Simulation summary

With DFT-LDA, we obtain for ordered Hf$_{0.5}$Zr$_{0.5}$O$_2$ (No. 14) (remark: doubtful: it includes the strain energy of another functional's geometry) a total-energy difference E − E_I41/a of 55.64 meV/atom.